Calculated properties

* zirconium(IV) silicate (I4_1/amd, No. 141), S incorporated on the O sublattice: DFT (r2SCAN) (remark: this charge state isn't settled) Bader charge of the S atom in charge state -2 -1.11 e